First-principles data

r²SCAN-L predicts that RuLi3O4 in P2/c, monoclinic has a calculated widest DOS gap near the Fermi level EF of 1.077 eV and a calculated highest occupied to lowest unoccupied eigenvalue gap of 1.077 eV. DFT-LDA predicts that Hg3Cs2I8 in P1, triclinic has a calculated widest DOS gap near the Fermi level EF of 1.555 eV and a calculated highest occupied to lowest unoccupied eigenvalue gap of 1.555 eV.